Mo3O5 [P21/c] | r2SCAN+U | average volume per atom: 12 Å³ per atom
WRe₃N [P6₃mc] | DFT (r2SCAN) | enthalpy of formation: -0.1 eV/atom